Simulation summary

PdPtSi2 [Pmc21], on the lattice of CoPtSi2
functional: GGA-PBEsol
density of states within about 0.2 eV of the Fermi level: 0.252 states/eV per atom